DFT results

Nb₆GaC₄ in Cmcm, species: O2 by DFT (r2SCAN) -> exothermicity of the O₂ uptake reaction 7.97 eV per molecule, first-step gravimetric O₂ capacity 1.4 %
ZrTa2C in Cmmm, species: O2 by DFT (r2SCAN) -> exothermicity of the O₂ uptake reaction 11.77 eV per molecule, first-step gravimetric O₂ capacity 1.1 %